DFT results

Crystal; Space group; Theory; Computed min. direct gap [eV]
ordered AlP0.5As0.5; R3m, rhombohedral; GW (G0W0@PBEsol); 2.918